Computed values

1. gas-phase reaction HfF4(py) → HfF4 + pyridine, py: pyridine: r²SCAN-D4//PBE0-D3(BJ) (remark: not checked against measurements) BDE_298 105.7 kJ/mol
2. Al3Sc (Pm-3m), Au migration by the vacancy mechanism, on Al's site, paired with a vacancy of Al: r2SCAN Q_Bader(Au), lowest-energy state -2.21 e, magnetic moment of Au in the lowest-energy state 0.0 μ_B, ΔV_rel (ground state) -0.1 Å^3, shortest Au–Al interatomic distance in the most stable configuration 2.84 Å, shortest Au–Sc interatomic distance in the most stable configuration 2.94 Å
3. dried a-SiO2 with strained, exposed Si sites and 1.4 free OH/nm², MoO2Cl2 adsorbed on a full inhibitor layer of butanethiol (bound by BuSH → C4H9S* + H*; 0.7 per nm²), 1.45 nm² cell: r²SCAN+rVV10 (remark: not checked against measurements; one patch of a glass that a learned potential made; the slab has a lower form) molecular adsorption energy, E(surface + molecule) − E(surface) − E(molecule) -0.74 eV
4. amorphous In-Zn oxide (In:Zn = 1:1), O atom (neighbours In at 2.05 Å (which has 5 O), In at 2.09 Å (5 O), In at 2.18 Å (6 O); 2.54 Å from the defect) at an O vacancy (charge 0; the missing O was bonded to 4 In; nearest metals In at 1.9 Å, In at 2.1 Å, In at 2.2 Å, In at 2.4 Å and Zn at 3.5 Å): LAK with a full core hole on r²SCAN geometries (remark: such values missed their lab check; a learned potential made the glass; it may ionize in a larger cell) O K-edge XAS onset shift vs. the same atom in the defect-free structure -0.39 eV, O K-edge XAS spectral centroid relative to that of the same atom in the absence of the defect -0.24 eV
5. reduced-density amorphous InGaZnO4 (ρ = 4.75 g cm⁻³), O atom (bonded to 2 In and 1 Ga; 3.30 Å from the defect) at an O vacancy (charge +2; the missing O was bonded to 3 In; nearest metals In at 2.4 Å, In at 2.6 Å, In at 2.9 Å, Zn at 3.1 Å and In at 4.0 Å): LAK on r²SCAN geometries (remark: such values missed their lab check; a learned potential made the glass) electric quadrupole coupling constant C_Q of the O-17 nucleus 4.98 MHz
6. W(110) with 3.5 F per nm² on its terrace, etch step *WO + *F → WOF(g) (the W is an adatom, and takes F from the terrace), 1.13 nm² cell: RPBE//r²SCAN+rVV10 (remark: not checked against measurements) ΔEr for forming the adsorbed products, before they desorb -0.91 eV
7. monoclinic HfO2 (P21/c), defect pair of a substitutional fluorine impurity at the oxygen site and a substitutional carbon impurity at the oxygen site (F(O)–C(O)), charge 0, spin 1/2, on the O site with 4 Hf at a mean 2.20 Å and the O site with 3 Hf at a mean 2.08 Å, about C1 symmetry, nucleus: O with 3 Hf at 2.04 to 2.16 Å, 2.99 Å from the atom with the most spin: HSE06 (remark: this charge is never the stable one) principal component of A(¹⁷O) with the smallest absolute value -1.90 MHz, oxygen-17 hyperfine interaction tensor eigenvalue with the middle absolute value -2.10 MHz, ¹⁷O principal hyperfine coupling constant (largest in magnitude) -12.5 MHz, A_iso^core(¹⁷O) 2.72 MHz
8. the reaction CH3C(CH2)N* → CH3C(CH)N* + H* on Al-terminated Al3Ta(110): harmonic transition-state theory on RPBE//rev-vdW-DF2 log10 of the rate constant of the forward reaction in s⁻¹ at 200 °C -0.4, log10 of the rate constant of the forward reaction in s⁻¹ at 300 °C 1.9, log10 of the rate constant of the forward reaction in s⁻¹ at 400 °C 3.5, log10 of the reverse rate constant in s⁻¹ at 300 °C, per site at unit coverages 4.1
9. gaseous (benzene)(1,3-cyclohexadiene)ruthenium (Ru(C6H6)(chd)), C atom (bonded to H, 2 C and Ru; C-C 1.42 to 1.43 Å, C-Ru 2.13 Å; one of 2 alike), isolated molecule: r²SCAN ΔSCF on r²SCAN+rVV10 geometries (remark: its lab check passed, but lacked some of these elements) C 1s BE (vs. E_vac, one-point calibration to experiment) 289.69 eV, C 1s binding energy shift relative to C bonded to 4 H in gas-phase CH4 -1.15 eV, initial-state contribution to the C 1s core-level shift relative to C bonded to 4 H in gas-phase CH4 0.61 eV, core-hole screening part of the C 1s CLS relative to C coordinated to 4 H in an isolated CH4 molecule -1.76 eV
10. an adlayer of atomic Al on Mo(321), 1.11 nm² cell: optB88-vdW//rev-vdW-DF2 (remark: not checked against measurements) E_f per adsorbate at 0.9 nm⁻² (average, referenced to bulk Al) -1.30 eV, E_f per adsorbate at 5.4 nm⁻² (average, referenced to bulk Al) -1.44 eV, E_f per adsorbate at 10.8 nm⁻² (average, referenced to bulk Al) -1.15 eV, E_f per adsorbate at 16.2 nm⁻² (average, referenced to bulk Al) -0.81 eV
11. the reaction 2 Ni(PF3)4(g) + SiHCl3(g) + H2(g) → Ni2Si(s) + 8 PF3(g) + 3 HCl(g): optB88-vdW//rev-vdW-DF2 (remark: this method missed its lab check, putting depositions too far uphill) ZPE-uncorrected reaction energy (electronic energies only) 4.70 eV, Gibbs free energy change at 200 °C for gaseous reactants and products each at 1 bar -1.00 eV, Gibbs free energy change at 300 °C for gaseous reactants and products each at 1 bar -2.08 eV, Gibbs free energy change at 400 °C for gaseous reactants and products each at 1 bar -3.13 eV
12. hydroxylated monoclinic ZrO2(-111), with 4.5 bridging OH per nm², carrying the product of O-H* + Ru(EtCp)2 → O-Ru(EtCp)* + EtCpH, reaction Ru(EtCp)* + H2 → RuH* + EtCpH, 1.33 nm² cell: r²SCAN+rVV10 (remark: not checked against measurements; a lower path may exist; the precursor's own reaction is doubtful) barrier height measured from the adsorbed state 1.24 eV, apparent barrier (transition state vs. separated reactants) 1.04 eV
13. polar orthorhombic (Pca21) ZrO2 with Nd on 6.25% of the cation sites and compensating vacancies on 1.56% of the O sites, stress-free, one quasi-random Zr30Nd2O63 cell: HSE06 (remark: not checked against measurements) Hill-averaged bulk modulus 195 GPa, G_VRH 97 GPa
14. gas-phase reaction Al(C2H5)2Cp → Al(C2H5)2 + Cp: RPBE//PBE0-D3(BJ) (remark: not checked against measurements) ΔH_298K of reaction 267.1 kJ/mol
15. reaction H2* + Cl* → HCl* + H* on Si/Ti-terminated C54-TiSi2(131) (axes a < b < c): r²SCAN+rVV10//rev-vdW-DF2 (remark: the same calculation in rev-vdW-DF2 missed its lab check; freeing the products takes more than this barrier; a reactant or product has no intact minimum) energy barrier measured from the isolated adsorbed reactants 1.61 eV
16. amorphous SiBCN with 8% H (modelled as Si28B24N54C8H10), one Ar atom, at one cell's bottleneck, in a ring of 3 Si, 4 B, 1 C and 6 N atoms, centred 1.37 Å from the nearest atom of the undisturbed glass, closest contact Ar to H 2.17 Å: transition-state theory on r²SCAN+rVV10 (remark: not checked against measurements; the glass is a bond-switching model; uncertain by an order of magnitude or more; a real film may be far more permeable) common logarithm of that cell's permeation coefficient in mol/(m s Pa) for a dilute gas at 200 °C -40.1, common logarithm of that cell's permeation coefficient in mol/(m s Pa) for a dilute gas at 400 °C -32.4
17. gas-phase dissociative ionization e⁻ + PdCp(NH2) → PdCp⁺ + NH2 + 2 e⁻: B2GP-PLYP-D3(BJ)//ωB97X-D3(BJ) (remark: not checked against measurements) thermochemical onset at 0 K 9.21 eV
18. fluorite-type CoSi2, substitutional germanium impurity at the cobalt site (Ge(Co)): PBEsol (remark: not checked against measurements) Ω_rel 10.7 Å^3, biaxial strain coefficient of the formation energy, (001) plane, tensile strain positive -101 meV/%, ∂E_form/∂ε for [100] uniaxial loading with free lateral relaxation, tensile strain positive -31 meV/%
19. Cu substituting for Al at the metastable form of the coincidence interface of Al-terminated θ-CuAl2(001) with N-terminated WC-type TaN(0001), one antisite atom per 1.08 nm², matched at 3:15 surface cells, rotated by 15°, TaN strained by 0.1% and -3.7%: r2SCAN (remark: this method missed its lab check; an idealized interface, with no sites tried inside the TaN; the clean interface may be only metastable; a lower structure may exist; the fracture surfaces are metastable; a lower, rearranged form isn't counted; the conductor would break within itself first) Rice–Wang change in the work of separation per antisite atom on the CuAl2 fracture surface (negative if embrittling) 0.12 eV, work-of-separation change per unit area with the antisite atom on the CuAl2 fracture surface 0.02 J/m²
20. YAl3N4 (Cm), Cu on Y's site, an ordered alloy: HSE06 (remark: less sure for a partly filled d or f shell; the host's gap may be too narrow; this method missed its lab check) (2+/0) defect level above the top of the valence band 0.94 eV, (2+/0) defect level below the bottom of the conduction band 2.80 eV, (0/-) defect level above the top of the valence band 1.39 eV, (0/-) defect level below the bottom of the conduction band 2.35 eV, (-/2-) defect level above the top of the valence band 2.92 eV, (-/2-) defect level below the bottom of the conduction band 0.82 eV
21. ligand-exchange equilibrium [WO2(H3SiO4)(OH)(H2O)2] + H4SiO4 ⇌ [WO2(H3SiO4)2(H2O)2] + H2O in water, ligand, in any protonation state: silicate: ωB97M-V/C-PCM//B3LYP-D4 with no outer waters (remark: not checked against measurements, and ωB97M-V/SMD's mean absolute error on binding constants is 8.1 log units) decimal logarithm of the equilibrium constant K at 25 °C 2.6
22. an interstitial O2 molecule in amorphous In-Ga-Zn oxide (In:Ga:Zn = 1:1:2), at a site beside a void where it rests at charge 0 as a triplet O2 molecule, with O bonded to no metal, and O bonded to no metal: HISS (remark: a learned potential made the glass; not checked against measurements, and a related check on crystals missed; one site in one model) (0/2-) defect level below the bottom of the conduction band 0.72 eV, (0/-) defect level below the bottom of the conduction band 0.80 eV, (-/2-) defect level below the bottom of the conduction band 0.64 eV
23. gas-phase dissociative ionization e⁻ + RhMe(CO)4 → Rh(CO)4⁺ + CH3 + 2 e⁻: r²SCAN-D4//ωB97X-D3(BJ) (remark: not checked against measurements) thermochemical onset at 0 K 8.81 eV
24. gaseous PH2(NMe2), name: (dimethylamino)phosphine: ωB97X-D3(BJ) center-to-ligand d_min(P–H) 1.417 Å, longest centre–ligand distance r_max(P–H) 1.433 Å, phosphorus–nitrogen distance 1.701 Å, H-P-H bond angle 93 °, smallest angle between P–H and P–N bonds at the same P atom 98 °, max. bond angle H-P-N 102 °